First-principles data

(001)-oriented polar orthorhombic ZrO2 (space group Pca2_1) between short-circuited (110)-oriented molybdenum electrodes, 8 cation planes thick, bcc Mo strained to fit the film, abrupt single-domain model, polarization counted from cubic fluorite, with 1/2 O added and 1/2 H added for each outermost cation at its top interface, polarized toward the top interface, at the interface that the polarization points toward
functional: r²SCAN+rVV10
remark: not checked against measurements
areal density of contacts between hydrogen in the film and molybdenum in the electrode: 7.5 per nm²
minimum distance between H in the film and Mo in the electrode: 1.75 Å
average H(film)–Mo(electrode) bond length: 1.87 Å
areal density of contacts between oxygen in the film and molybdenum in the electrode: 20.0 per nm²
minimum distance between O in the film and Mo in the electrode: 2.09 Å
average O(film)–Mo(electrode) bond length: 2.21 Å